| Formula | Case | Functional | Remark | Energy change on moving the solute from a substitutional site in bulk Al3Sc to the segregation site [eV] |
|---|---|---|---|---|
| Mn substituting for Al at the coincidence interface of Al3Sc(111) with Si-terminated 3C-SiC(111) | substituting for Al 1.3 Å from the interface plane, one solute atom per 1.16 nm², matched at 4:13 surface cells, rotated by 13.9°, SiC strained by 4.1% and 4.1% | DFT-r2SCAN | not checked against measurements; an idealized interface, with no sites tried inside the SiC | 0.03 |